{"formula": "Co4PtAl3", "sg": "#99", "xc": "WC", "remark": "doubtful: it includes the strain energy of another functional's geometry", "enthalpy of formation [eV atom⁻¹]": -0.31}
{"formula": "C51H33Cl3O4S4", "sg": "#1", "case": "at 2 gigapascals", "xc": "HSE06+D3", "largest C–ligand distance in the first coordination shell [angstrom]": 1.531, "volumetric strain [%]": -9.994}
{"formula": "SnGe2Si3N8", "sg": "#9", "xc": "optB88-vdW", "calculated lowest direct band-gap energy E_dir [eV]": 2.855}
{"formula": "FeAl5", "sg": "#189", "xc": "optB88-vdW", "V/N [Å³/atom]": 14.4}
{"formula": "MgPb3S4", "sg": "#12", "case": "(001)-plane biaxial strain: +2%, cell clamped out of plane", "xc": "AK13", "hole effective mass mh* harmonically averaged over directions [m₀]": 0.367}
{"formula": "Ba4NiAgO8", "sg": "#65", "xc": "r2SCAN meta-GGA", "ρ_calc [g/cm^3]": 6.510, "⟨dNN⟩ [angstrom]": 2.163, "a-axis lattice constant [angstrom]": 5.752, "b-axis length [angstrom]": 13.01, "unit-cell edge length c [angstrom]": 5.751, "average of the 6 shortest interatomic distances from the Ni site [angstrom]": 1.918}
{"formula": "barium platinate (BaPtO3)", "sg": "#194", "case": "with the lattice vectors of BaNiO3", "xc": "HSE06 hybrid DFT", "calculated lowest direct band-gap energy E_dir [eV]": 1.827, "hole effective mass mh* harmonically averaged over directions [m₀]": 0.725}
{"formula": "Ba2LuBiO6", "sg": "Fm-3m", "xc": "DFT-LDA", "remark": "doubtful: it includes the strain energy of another functional's geometry", "enthalpy of formation [eV atom⁻¹]": -2.77}